Li2HgGeO4 (space group I-42m) | r²SCAN, of the electrons alone, at long wavelengths | birefringence Δn 0.159 | n 2.000
MgTa2N4 (space group Cmcm, #63) | HSE06, of the electrons alone, at long wavelengths | birefringence Δn 0.433 | n 3.018
CaLaFeSbO6 (space group P1, #1) | HSE06, on the structure from r²SCAN+U, of the electrons alone, at long wavelengths | birefringence Δn 0.018 | n 2.004
LN-type zinc metatitanate | r²SCANh, of the electrons alone, at long wavelengths | birefringence Δn 0.135 | n 2.265
Cu2MgSiS4 (space group Pmn21) | r²SCANh, of the electrons alone, at long wavelengths | birefringence Δn 0.068 | n 2.361
Na2Ga2GeS6 (space group Fdd2, #43) | r²SCAN, of the electrons alone, at long wavelengths | birefringence Δn 0.122 | n 2.069
YVO4 (space group I41/amd) | PBE0, of the electrons alone, at long wavelengths | birefringence Δn 0.177 | n 1.932 [experiment: size of the birefringence = 0.2268 (single crystal, at 589 nm, positive uniaxial), refractive index = 2.1 (tetragonal, single crystal, average index)]
lanthanum oxysulfate (space group C2/c, #15) | r²SCANh, of the electrons alone, at long wavelengths | birefringence Δn 0.069 | n 1.857